Simulation summary

ordered Cs$_{0.5}$Rb$_{1.5}$TeCl$_{4}$Br$_{2}$ (space group P$\bar{4}$m2, No. 115)
functional: DFT-r2SCAN
V/N: 33 Å^3/atom

monoclinic B2 Ba1 Mg1 O5 (space group C2), Rb(Ba), 1 in every 6 substituted
functional: DFT-r2SCAN
unit-cell edge length a: 6.475 Å
unit-cell parameter b: 9.258 Å
unit-cell parameter c: 4.013 Å
⟨d⟩ from the doped site to its 10 NNs: 3.040 Å
volume change per atom: 1.024 %

Al$_{5}$NAs$_{4}$ (space group Cm, No. 8)
functional: DFT-HSE06
calculated minimum direct band gap: 1.333 eV

Zr$_{3}$RhCu$_{2}$Al$_{3}$ (space group P31m, No. 157), neutral Al vacancy (V$_{\mathrm{Al}}$), pure-element reservoirs, 27-atom supercell
functional: DFT-r2SCAN
E$_{f}$: 3.1 eV

NbW$_{3}$S$_{7}$Se (space group Cm, No. 8), 2D form, 1-layer-thick film
functional: r²SCAN+D3(BJ)
mean nearest-neighbor separation: 2.419 Å
geometric thickness (center to center of the outermost atoms): 3.305 Å
unit-cell edge length a: 3.238 Å
unit-cell parameter b: 11.22 Å

ZrCoC (space group P-62m), (10-10) surface, 20.6 Å film
functional: HSE12s
magnetic moment per atom: 0.5 μ_B/atom

HfVO4 (space group I41md)
functional: DFT-PBEsol
DOS within ~0.4 eV of E$_{F}$: 0.362 states/eV per atom
spin polarisation of the electronic states near the Fermi level: 94.72 %
maximum site-projected spin moment: 0.975 Bohr magnetons

polar orthorhombic zirconia, Zr-site In (In$_{\mathrm{Zr}}$), 1 of 8 replaced
functional: DFT-r2SCAN
substitution energy E$_{sub}$: 8.1 eV